HSE06 run on Sc2SnGeO7 [#8] (remark: doubtful: the cell and its end members may not have kept one structure) finished: energy of mixing from Sc2Ge2O7 and Sc2Sn2O7 in the C2/m structure = -2.239 meV/atom